Calculated properties

DD-PBE0 run on nitrogen-on-oxygen substitutional defect in amorphous indium-gallium-zinc oxide (In:Ga:Zn molar ratio of 3:2:1), at an O site with original bond lengths of 1.85 and 1.88 Å (Ga–O) and 2.20 Å (In–O) (remark: a learned potential made the glass; not checked against measurements, and a related check on crystals missed; one site in one model) finished: transition level (+/−) below Ec = 0.98 eV, transition level (+/−) above Ev = 2.29 eV
DD-PBE0 run on V_O in a-In-Ga-Zn-O (In:Ga:Zn = 1:3:6), 154-atom cell, configuration 8 (remark: a learned potential made the glass; not checked against measurements) finished: Ec − E(+2/0), lowest-energy site for each charge state = 0.45 eV
hybrid DFT (HSE06) run on nitrogen-on-oxygen substitutional defect in amorphous indium-gallium-zinc oxide (In:Ga:Zn molar ratio of 4:1:1), O site with Zn–O = 2.02 Å and In–O = 2.16, 2.16, 2.39 Å before defect formation (remark: a learned potential made the glass; not checked against measurements, and a related check on crystals missed; a single hole may be bound too weakly; one site in one model) finished: donor level (+/0) below Ec = 0.75 eV, acceptor level (0/−) below Ec = 0.59 eV, donor level (+/0) above Ev = 1.40 eV, acceptor level (0/−) above Ev = 1.56 eV
HISS run on nitrogen substituting for oxygen in amorphous indium gallium oxide with In:Ga = 1:5, site: O, original bonds: O–Ga 1.80 Å, O–Ga 1.85 Å, O–Ga 1.95 Å (remark: a learned potential made the glass; not checked against measurements, and a related check on crystals missed; a single hole may be bound too weakly; one site in one model) finished: donor level (+/0) below Ec = 2.60 eV, acceptor level (0/−) below Ec = 1.12 eV, donor level (+/0) above Ev = 1.62 eV, acceptor level (0/−) above Ev = 3.10 eV
hybrid DFT (HSE06) run on V_O in a-In-Ga-Zn-O (In:Ga:Zn = 1:2:1), 171-atom cell, configuration 2 (remark: a learned potential made the glass; not checked against measurements; the RPA puts such levels lower in energy; corrected for the glass's own relaxation) finished: Ec − E(+2/0), lowest-energy site for each charge state = -0.22 eV
HSE06 (relaxed in HSE06) run on interstitial O in amorphous In-Zn oxide (In:Zn = 1:2), at a site where it rests at charge 0 as a peroxide ion, with O bonded to Zn at 2.05 Å, Zn at 2.05 Å, Zn at 2.09 Å, and O bonded to Zn at 2.04 Å, In at 2.19 Å (remark: a learned potential made the glass; not checked against measurements, and a related check on crystals missed; one site in one model) finished: acceptor level (0/−) below Ec = -0.22 eV, double acceptor level (−/2−) below Ec = 1.52 eV, transition level (0/2−) above Ev = 1.44 eV, acceptor level (0/−) above Ev = 2.31 eV, double acceptor level (−/2−) above Ev = 0.57 eV
DFT (r2SCAN) run on fluorine-on-oxygen substitutional defect in amorphous indium-gallium-zinc oxide (In:Ga:Zn molar ratio of 5:1:6), on a fourfold-coordinated O site with Zn (2.02, 2.03 Å) and In (2.17, 2.19 Å) neighbors in the defect-free host (remark: a learned potential made the glass; not checked against measurements; one site in one model; in a larger cell the conduction band may take its electrons) finished: transition level (+/−) below Ec = -0.85 eV
HISS run on an O vacancy holding one H in amorphous In-Ga-Zn oxide (In:Ga:Zn = 3:1:2), mean over sites (remark: a learned potential made the glass; not checked against measurements; leaves out sites that trap nothing, so probably too deep for the whole film; some of its traps are shallow in r2SCAN, and may ionise in a larger cell) finished: transition level (+/−) below Ec = -0.70 eV, depth of the ε(+1/-1) transition level below the CBM, after any downhill hop at each charge = -0.86 eV
hybrid DFT (HSE06) run on interstitial O in amorphous InGaZnO4 of low density (5.24 g/cm³), at a site where it rests at charge 0 as a peroxide ion, with O bonded to Ga at 1.93 Å, Zn at 2.25 Å, In at 2.48 Å, and O bonded to Zn at 2.11 Å, In at 2.15 Å, Zn at 2.38 Å (remark: a learned potential made the glass; not checked against measurements, and a related check on crystals missed; the RPA puts such levels lower in energy; one site in one model) finished: transition level (0/2−) below Ec = 1.16 eV
HSE06 (relaxed in HSE06) run on interstitial O in amorphous In-Zn oxide (In:Zn = 1:3), mean over sites (remark: a learned potential made the glass; not checked against measurements, and a related check on crystals missed) finished: acceptor level (0/−) below Ec = 0.14 eV, double acceptor level (−/2−) below Ec = 0.98 eV, transition level (0/2−) above Ev = 1.53 eV, acceptor level (0/−) above Ev = 1.97 eV, double acceptor level (−/2−) above Ev = 1.12 eV
DD-PBE0 run on nitrogen-on-oxygen substitutional defect in amorphous indium-gallium-zinc oxide (In:Ga:Zn molar ratio of 2:1:1), on a fourfold-coordinated O site with Zn (1.91, 1.95 Å) and In (2.18, 2.28 Å) neighbors in the defect-free host (remark: a learned potential made the glass; not checked against measurements, and a related check on crystals missed; a single hole may be bound too weakly; one site in one model) finished: donor level (+/0) below Ec = 1.33 eV, acceptor level (0/−) below Ec = 1.07 eV, donor level (+/0) above Ev = 1.98 eV, acceptor level (0/−) above Ev = 2.24 eV
DD-PBE0 run on nitrogen-on-oxygen substitutional defect in amorphous indium-gallium-zinc oxide (In:Ga:Zn molar ratio of 10:1:1), O site, originally CN = 4 with r(O–In) = 2.11, 2.18, 2.20, 2.44 Å (remark: a learned potential made the glass; not checked against measurements, and a related check on crystals missed; a single hole may be bound too weakly; one site in one model) finished: donor level (+/0) below Ec = 0.14 eV, acceptor level (0/−) below Ec = 0.69 eV, donor level (+/0) above Ev = 2.48 eV, acceptor level (0/−) above Ev = 1.93 eV